{"formula": "gas-phase reaction AlMe2(OMe) → AlHMe2 + HCHO", "xc": "transition-state theory on ωB97M-V//PBE0-D3(BJ)", "remark": "not checked against measurements; the saddle lies below the separated products", "log10 of the high-pressure-limit rate constant in s⁻¹ at 200 °C": -8.4, "log10 of the high-pressure-limit rate constant in s⁻¹ at 300 °C": -4.6, "log10 of the high-pressure-limit rate constant in s⁻¹ at 400 °C": -1.9}
{"formula": "tetragonal (P42/nmc) Hf₀.₅Zr₀.₅O₂ co-doped with Gd on 6.25% and Ge on 3.12% of the cation sites, with compensating vacancies on 1.56% of the O sites", "case": "zero external stress, random alloy modelled by one Zr₁₅Hf₁₄Gd₂GeO₆₃ SQS", "xc": "LDA", "remark": "the same calculation in r2SCAN+rVV10 missed its lab check", "relative energy with respect to the ferroelectric Pca2_1 phase [meV per formula unit]": -25.9}
{"formula": "nickel monoaluminide", "sg": "Pm3̄m", "case": "S replacing Al", "xc": "r2SCAN", "remark": "another form has nearly the same energy", "point-defect relaxation volume from a 216-site supercell calculation [Å3]": 0.9, "separation between the defect atom and its nearest Ni neighbour [Å]": 2.43, "Bader charge of the S defect atom [e]": -0.77}
{"formula": "F₂ on clean RuAl(110)", "case": "coverage 1.00 per nm², reacted: split into 2 × F (on Al and Ru), 1 F-F bond opened", "xc": "vdW-DF2", "shortest F(adsorbate)-Al(surface) bond length [Å]": 1.77}
{"formula": "gas-phase ion-pair formation e⁻ + GaMe(CF3) → Ga(CF3)⁺ + CH3⁻ + e⁻", "xc": "CCSD(T)//ωB97X-D3(BJ)", "remark": "not checked against measurements", "0 K thermochemical threshold energy [eV]": 9.84}
{"formula": "Si(100)-(2×1) with two Cl per dimer, one on each dimer atom", "case": "reaction Ru(dmbd)(CO)3 → Ru(dmbd)(CO)2* + CO (Ru(dmbd)(CO)3 = tricarbonyl(2,3-dimethylbutadiene)ruthenium), 1.18 nm² supercell", "xc": "optB88-vdW//r²SCAN+rVV10", "remark": "not checked against measurements", "ΔE, separated reactants → adsorbed products [eV]": 0.83, "ΔE_rxn (separated reactants → separated products) [eV]": 1.07, "desorption energy of the gaseous by-product [eV]": 0.23}
{"formula": "a-InGaZnO₄ (cooling rate 270 K/ps)", "case": "O atom (neighbours Ga at 1.82 Å (which has 3 O), Zn at 2.07 Å (4 O), Zn at 2.12 Å (5 O), In at 2.38 Å (6 O); 2.65 Å from the defect) at an O vacancy (charge +1; the missing O was bonded to 2 Ga and 1 Zn; nearest metals Ga at 1.8 Å, Ga at 2.0 Å, Zn at 2.5 Å, Zn at 3.1 Å and In at 3.3 Å)", "xc": "r2SCAN", "remark": "not checked against measurements; a learned potential made the glass; this form is never the stable one in HSE06", "isotropic hyperfine interaction constant of the ¹⁷O nucleus [MHz]": -35.7, "smallest-magnitude ¹⁷O A-tensor principal component [MHz]": -20.1, "principal ¹⁷O hyperfine coupling constant of intermediate magnitude [MHz]": -20.4, "principal value of A(¹⁷O) with the largest magnitude [MHz]": -66.7}
{"formula": "ruthenium", "sg": "P6₃/mmc", "case": "freestanding (101̄0) thin film (t = 0.23 nm), 2 atomic layers, both surfaces Ru-terminated and cleaved 0.78 Å above the next layer, T = 300 K, transport along [0001]", "xc": "r2SCAN", "remark": "not checked against measurements; the relaxation wasn't fully converged; magnetic here, unlike the bulk, perhaps spuriously", "Sharvin conductance per width G_Sh/W at a Fermi-level offset of -0.2 eV [G₀/nm]": 5.02, "Sharvin conductance per width G_Sh/W at a Fermi-level offset of -0.1 eV [G₀/nm]": 5.24, "Sharvin conductance per width G_Sh/W at a Fermi-level offset of +0.1 eV [G₀/nm]": 4.94, "Sharvin conductance per width G_Sh/W at a Fermi-level offset of +0.2 eV [G₀/nm]": 5.22}